* RuRbHCl6 in P-1: r2SCAN+rVV10 shifted to the HSE06 gap n∞ 2.10, high-frequency dielectric constant ε∞ 4.39, birefringence in the long-wavelength limit 0.273, birefringence Δn at 589 nm 1.360, direct optical absorption onset E_onset at 1 μm⁻¹ 1.71 eV, theoretical absorption threshold measured from the band-gap energy 0.05 eV
* HfTaTc2 intermetallic in Fm-3m: r2SCAN meta-GGA Drude plasma frequency 6.32 eV, vF,rms 5.32 ×10⁵ m/s, ρλ 7.99 ×10⁻¹⁶ Ω m²
* Tm2Ni2Sn in P4/mbm: r2SCAN meta-GGA DOS at the Fermi level (SOC included) 0.54 per eV per atom
* Cr2Pd8Si in Immm: r2SCAN meta-GGA Drude plasma frequency 2.48 eV, vF,rms 2.34 ×10⁵ m/s, ρλ 21.2 ×10⁻¹⁶ Ω m², minimum plasma frequency 2.25 eV, largest intraband plasma frequency 2.88 eV, ρλ along the most favorable axis 18.1 ×10⁻¹⁶ Ω m²
* CrPd6Sn intermetallic in P4/mmm: r2SCAN meta-GGA 5p-projected electron count per Sn site in the occupied bands 2.4, Sn 5p-band center vs. EF (occupied states) -4.30 eV
* Pd9AuBi2 intermetallic in P4/mmm: r2SCAN meta-GGA shortest Pd–Au bond length 2.82 Å, shortest Pd–Bi bond length 2.82 Å, minimum Pd–Pd interatomic distance 2.82 Å
* CuCe2LiO2Se2 in P-4m2: r2SCAN meta-GGA shortest Ce–O bond length 2.35 Å, shortest Cu–Se bond length 2.50 Å, shortest Li–Se bond length 2.50 Å
* La2IrCuSn4 in Amm2: r2SCAN meta-GGA interband ε2 averaged over 800–2500 nm 33